{"formula": "bare C54-TiSi2(001)", "case": "Cl atom (in Cl4W; bonded to W, and to Ti of the surface; one of 4 alike) of reacted WCl5 (split into Cl4W (on Si and Ti) and Cl (on Ti)), coverage 0.64 per nm²", "xc": "PBEsol ΔSCF on r2SCAN+rVV10 geometries", "remark": "its lab check passed, but had no case like this; the thin slab distorts; the surface is metastable, as it has a lower form; other products may be lower", "Cl 2p3/2 binding energy (referenced to the Fermi level, calibrated to one measured line) [eV]": 198.97}
{"formula": "bare amorphous Al2O3", "case": "Cl atom (bonded to Ti; Cl-Ti 2.23 Å) of intact adsorbed TiCl4, coverage 0.90 per nm²", "xc": "r2SCAN ΔSCF on r2SCAN+rVV10 geometries", "remark": "its lab check passed, but had no case like this; one small patch, and a learned potential made the glass; at best metastable, as a reacted form is lower", "Cl 2p3/2 binding energy (referenced to the vacuum level of the adsorbate-free surface, calibrated to one measured line) [eV]": 204.14}
{"formula": "(111) surface of iridium with 25% of its fcc hollows occupied by oxygen in a 2×2 superstructure", "case": "Cl atom (bonded to Ge; 4.0 Å above the adsorbate-free surface's top heavy atom) of intact adsorbed GeCl4, θ = 0.98 nm⁻²", "xc": "r2SCAN ΔSCF on r2SCAN+rVV10 geometries", "remark": "its lab check passed, but had no case like this; at best metastable, as a reacted form is lower", "Cl 2p3/2 binding energy (referenced to the Fermi level, calibrated to one measured line) [eV]": 198.04}
{"formula": "clean (100)-oriented TiN surface", "case": "Cl atom (bonded to Ti of the surface; one of 2 alike) of intact adsorbed SOCl2, θ = 0.86 nm⁻²", "xc": "RPBE ΔSCF on r2SCAN+rVV10 geometries", "remark": "its lab check passed, but had no case like this; partly dissociated, with a bond stretched by over 18%; at best metastable, as a reacted form is lower", "Cl 2p3/2 binding energy (referenced to the Fermi level, calibrated to one measured line) [eV]": 198.25}
{"formula": "a-Ta2O5 functionalized with OH at 4.7 groups/nm²", "case": "Cl atom (in CH3AlCl; bonded to Al; accepting an H bond from O) of the adsorbed product of the step O-H* + AlMe2Cl → O-AlMeCl* + CH4, θ = 0.79 nm⁻²", "xc": "r2SCAN ΔSCF on r2SCAN+rVV10 geometries", "remark": "its lab check passed, but had no case like this; one small patch, and a learned potential made the glass; the surface is metastable, as it has a lower form; the product may have lower forms", "Cl 2p3/2 binding energy (referenced to the vacuum level of the adsorbate-free surface, calibrated to one measured line) [eV]": 203.07}
{"formula": "bare Cu(111)", "case": "Cl atom (bonded to W) of intact adsorbed WCl5, coverage 1.14 per nm²", "xc": "r2SCAN ΔSCF on r2SCAN+rVV10 geometries", "remark": "its lab check passed, but had no case like this; may be in another magnetic state; a charge-transfer final state, so the main line may lie higher", "Cl 2p3/2 binding energy (referenced to the Fermi level, calibrated to one measured line) [eV]": 196.86}
{"formula": "buckled-dimer Si0.5Ge0.5(100)p(2×2) surface without adsorbates", "case": "Cl atom (bonded to Si; Cl-Si 2.11 Å; one of 4 alike) of intact adsorbed Si2Cl6, θ = 0.82 nm⁻²", "xc": "r2SCAN ΔSCF on r2SCAN+rVV10 geometries", "remark": "its lab check passed, but had no case like this; one random arrangement of the alloy; at best metastable, as a reacted form is lower", "Cl 2p3/2 binding energy (referenced to the vacuum level of the adsorbate-free surface, calibrated to one measured line) [eV]": 204.02}
{"formula": "pristine Rh(111)", "case": "Cl atom (in Cl3Si; bonded to Si, and to Rh of the surface; one of 2 alike) of the adsorbed product of the step SiCl4 → SiCl3* + Cl*, θ = 1.01 nm⁻²", "xc": "r2SCAN ΔSCF on r2SCAN+rVV10 geometries", "remark": "its lab check passed, but had no case like this; the product may have lower forms", "Cl 2p3/2 binding energy (referenced to the Fermi level, calibrated to one measured line) [eV]": 199.07}